| Compound | Space group | Method | Remark | me* [mₑ] |
|---|---|---|---|---|
| Mg4TeO3 | #186 | r²SCAN | - | 0.28 |
| BaSrNb4O12 | #10 | PBEsol | - | 0.78 |
| ZrHfS3Se | #156 | HSE06 | - | 0.67 |
| CsRb5Cl2Br4 | #12 | r²SCAN | - | 0.40 |
| MgBi2ZrO6 | R-3 | r²SCAN | - | 0.50 |
| Pb4SSe2Te | #12 | HSE06 | doubtful | 0.15 |
| Ag2GaBSSe3 | #1 | LDA | - | 0.14 |
| Ca3MgC8 | #71 | MGGAC | - | 0.48 |
| CsKPdGe2 | #187 | rev-vdW-DF2 | - | 0.31 |
| BaSrSeTe | #160 | WC | - | 0.33 |
| LiZnBiF6 | P3 | r²SCAN | - | 0.73 |
| MgPb3Sn2Te6 | #12 | PBEsol | doubtful | 0.19 |
| BaSrZnAs2 | #36 | r²SCAN | - | 0.16 |
| Ba3STe2 | #164 | mTASK | - | 0.42 |
| In3Ga5N8 | P3m1 | PBEsol | - | 0.07 |
| Mg5S2Se2Te | #160 | vdW-DF-C09 | - | 0.21 |
| TlIn2H3F6 | #12 | r²SCAN | - | 0.57 |
| Ca2MgTe3 | P-3m1 | HLE17 | - | 0.53 |
| NaSr2CsCl6 | #146 | r²SCAN | - | 0.45 |
| Ga2BP3 | #36 | PBEsol | - | 0.30 |
| Zr3Mn3Co3SiGe2 | #44 | r²SCAN+rVV10 | doubtful | 1.45 |
| YScIn2N4 | #12 | r²SCAN+rVV10 | doubtful | 0.65 |
| ordered Cs0.8K0.2F | #79 | r²SCAN-L | - | 0.45 |
| HgZnS2 | Pna21 | r²SCAN | - | 0.12 |